Experimentally, AsGaO4 (P3121) has a formation enthalpy of -240.6 kcal/mol, or -1.739 eV/atom (298 K). alpha-quartz-type AsGaO4 [P3121] was studied in SCAN, where its formation energy from the elements equals -1.6 eV/atom.